First-principles data

Compound & Symmetry & Method & Result \\
\hline
Sc4Nb2Ga3C3 & C2/c, monoclinic & r²SCAN & plasma frequency 2.51 eV; rms Fermi velocity 3.20 ×10⁵ m/s; resistivity times mean free path 26.0 ×10⁻¹⁶ Ω m²; lowest plasma frequency 1.51 eV; highest plasma frequency 2.97 eV; resistivity times mean free path along best axis 18.9 ×10⁻¹⁶ Ω m² \\
RhCu5Au6 & Immm & r²SCAN & plasma frequency 5.57 eV; rms Fermi velocity 6.50 ×10⁵ m/s; resistivity times mean free path 11.3 ×10⁻¹⁶ Ω m²; lowest plasma frequency 5.39 eV; highest plasma frequency 5.90 eV; resistivity times mean free path along best axis 10.7 ×10⁻¹⁶ Ω m² \\
YZr2Zn & P4mm, tetragonal & r²SCAN & plasma frequency 3.18 eV; rms Fermi velocity 3.27 ×10⁵ m/s; resistivity times mean free path 17.3 ×10⁻¹⁶ Ω m²; lowest plasma frequency 2.03 eV; highest plasma frequency 3.62 eV; resistivity times mean free path along best axis 13.4 ×10⁻¹⁶ Ω m² \\
Chevrel-phase CuMo3S4 & P-1, triclinic & r²SCAN & plasma frequency 1.75 eV; rms Fermi velocity 1.81 ×10⁵ m/s; resistivity times mean free path 31.0 ×10⁻¹⁶ Ω m²; lowest plasma frequency 1.58 eV; highest plasma frequency 1.85 eV; resistivity times mean free path along best axis 27.9 ×10⁻¹⁶ Ω m² \\
IrPd2Al2 & Cmmm & r²SCAN & plasma frequency 5.41 eV; rms Fermi velocity 9.91 ×10⁵ m/s; resistivity times mean free path 17.6 ×10⁻¹⁶ Ω m²; lowest plasma frequency 5.12 eV; highest plasma frequency 5.69 eV; resistivity times mean free path along best axis 15.3 ×10⁻¹⁶ Ω m² \\
Sc3Ni2Ga9 & Immm, orthorhombic & r²SCAN & plasma frequency 3.75 eV; rms Fermi velocity 5.01 ×10⁵ m/s; resistivity times mean free path 18.7 ×10⁻¹⁶ Ω m²; lowest plasma frequency 2.47 eV; highest plasma frequency 4.28 eV; resistivity times mean free path along best axis 14.7 ×10⁻¹⁶ Ω m² \\
Ca2Pt3AuAl4 & P-4m2, tetragonal & r²SCAN & plasma frequency 4.93 eV; rms Fermi velocity 6.09 ×10⁵ m/s; resistivity times mean free path 13.1 ×10⁻¹⁶ Ω m²; lowest plasma frequency 3.74 eV; highest plasma frequency 5.42 eV; resistivity times mean free path along best axis 10.6 ×10⁻¹⁶ Ω m² \\
La3Au4Ga7 & C2/m, monoclinic & r²SCAN & plasma frequency 3.51 eV; rms Fermi velocity 5.19 ×10⁵ m/s; resistivity times mean free path 22.1 ×10⁻¹⁶ Ω m²; lowest plasma frequency 2.91 eV; highest plasma frequency 4.01 eV; resistivity times mean free path along best axis 16.1 ×10⁻¹⁶ Ω m² \\
TaRh8 & I4/mmm, tetragonal & r²SCAN & plasma frequency 5.07 eV; rms Fermi velocity 3.80 ×10⁵ m/s; resistivity times mean free path 8.09 ×10⁻¹⁶ Ω m²; lowest plasma frequency 4.88 eV; highest plasma frequency 5.43 eV; resistivity times mean free path along best axis 7.13 ×10⁻¹⁶ Ω m² \\
Y2PtSi & Amm2, orthorhombic & r²SCAN & plasma frequency 2.82 eV; rms Fermi velocity 3.59 ×10⁵ m/s; resistivity times mean free path 23.5 ×10⁻¹⁶ Ω m²; lowest plasma frequency 1.52 eV; highest plasma frequency 3.70 eV; resistivity times mean free path along best axis 14.7 ×10⁻¹⁶ Ω m² \\
Ta5Mn4Pd & P4/mmm & r²SCAN & plasma frequency 3.22 eV; rms Fermi velocity 4.31 ×10⁵ m/s; resistivity times mean free path 22.2 ×10⁻¹⁶ Ω m²; lowest plasma frequency 2.07 eV; highest plasma frequency 3.67 eV; resistivity times mean free path along best axis 17.1 ×10⁻¹⁶ Ω m² \\
La2Ir2Sn & Immm, orthorhombic & r²SCAN & plasma frequency 3.41 eV; rms Fermi velocity 3.90 ×10⁵ m/s; resistivity times mean free path 17.8 ×10⁻¹⁶ Ω m²; lowest plasma frequency 2.93 eV; highest plasma frequency 4.03 eV; resistivity times mean free path along best axis 12.8 ×10⁻¹⁶ Ω m² \\
Y3ScPt12 & P4/mmm & r²SCAN & plasma frequency 4.27 eV; rms Fermi velocity 3.95 ×10⁵ m/s; resistivity times mean free path 12.3 ×10⁻¹⁶ Ω m²; lowest plasma frequency 3.76 eV; highest plasma frequency 4.51 eV; resistivity times mean free path along best axis 11.1 ×10⁻¹⁶ Ω m² \\
Rh8SbTe2 & Immm, orthorhombic & r²SCAN & plasma frequency 3.14 eV; rms Fermi velocity 2.62 ×10⁵ m/s; resistivity times mean free path 15.2 ×10⁻¹⁶ Ω m²; lowest plasma frequency 2.85 eV; highest plasma frequency 3.28 eV; resistivity times mean free path along best axis 14.0 ×10⁻¹⁶ Ω m² \\
CaCo5Zn7 & Imm2, orthorhombic & r²SCAN & plasma frequency 4.15 eV; rms Fermi velocity 5.90 ×10⁵ m/s; resistivity times mean free path 19.0 ×10⁻¹⁶ Ω m²; lowest plasma frequency 3.42 eV; highest plasma frequency 4.53 eV; resistivity times mean free path along best axis 16.3 ×10⁻¹⁶ Ω m² \\
Sc4GaGeN & Cmcm, orthorhombic & r²SCAN & plasma frequency 1.25 eV; rms Fermi velocity 3.34 ×10⁵ m/s; resistivity times mean free path 115 ×10⁻¹⁶ Ω m²; lowest plasma frequency 1.02 eV; highest plasma frequency 1.61 eV; resistivity times mean free path along best axis 75.9 ×10⁻¹⁶ Ω m² \\
Zr6CoPt2 & Amm2, orthorhombic & r²SCAN & plasma frequency 2.60 eV; rms Fermi velocity 2.35 ×10⁵ m/s; resistivity times mean free path 19.1 ×10⁻¹⁶ Ω m²; lowest plasma frequency 1.80 eV; highest plasma frequency 3.68 eV; resistivity times mean free path along best axis 10.4 ×10⁻¹⁶ Ω m² \\
Y4GeTe3 & Cmmm, orthorhombic & r2SCAN+rVV10 & plasma frequency 3.49 eV; rms Fermi velocity 5.91 ×10⁵ m/s; resistivity times mean free path 24.9 ×10⁻¹⁶ Ω m²; lowest plasma frequency 3.43 eV; highest plasma frequency 3.61 eV; resistivity times mean free path along best axis 24.0 ×10⁻¹⁶ Ω m² \\
Tl2Ba2CaCu2O8 & I4/mmm & r2SCAN+U & plasma frequency 1.00 eV; rms Fermi velocity 2.74 ×10⁵ m/s; resistivity times mean free path 144 ×10⁻¹⁶ Ω m²; lowest plasma frequency 0.11 eV; highest plasma frequency 1.23 eV; resistivity times mean free path along best axis 96.6 ×10⁻¹⁶ Ω m² \\
Ca2MgAg & Amm2 & r²SCAN & plasma frequency 4.88 eV; rms Fermi velocity 6.28 ×10⁵ m/s; resistivity times mean free path 13.9 ×10⁻¹⁶ Ω m²; lowest plasma frequency 4.41 eV; highest plasma frequency 5.60 eV; resistivity times mean free path along best axis 11.0 ×10⁻¹⁶ Ω m² \\
ScRu2In & Fm-3m, cubic & r²SCAN & plasma frequency 5.03 eV; rms Fermi velocity 3.61 ×10⁵ m/s; resistivity times mean free path 7.61 ×10⁻¹⁶ Ω m²; spin polarisation of current -7 % \\
Ca11Pd4Ag9 & Cmmm, orthorhombic & r²SCAN & plasma frequency 3.93 eV; rms Fermi velocity 6.06 ×10⁵ m/s; resistivity times mean free path 21.7 ×10⁻¹⁶ Ω m²; lowest plasma frequency 3.56 eV; highest plasma frequency 4.51 eV; resistivity times mean free path along best axis 17.6 ×10⁻¹⁶ Ω m² \\
Nb2Fe3Zn & R-3m, rhombohedral & r²SCAN & plasma frequency 2.77 eV; rms Fermi velocity 2.27 ×10⁵ m/s; resistivity times mean free path 16.0 ×10⁻¹⁶ Ω m²; lowest plasma frequency 2.02 eV; highest plasma frequency 3.08 eV; resistivity times mean free path along best axis 13.6 ×10⁻¹⁶ Ω m² \\
BaPdAl3 & Cmcm, orthorhombic & r²SCAN & plasma frequency 3.60 eV; rms Fermi velocity 5.41 ×10⁵ m/s; resistivity times mean free path 23.0 ×10⁻¹⁶ Ω m²; lowest plasma frequency 3.35 eV; highest plasma frequency 3.74 eV; resistivity times mean free path along best axis 20.6 ×10⁻¹⁶ Ω m² \\